According to r2SCAN + SOC, orthorhombic C2H8Hg3NSb3Se8 (Aem2) has a valence spin splitting of 83 meV and a conduction spin splitting of 6 meV.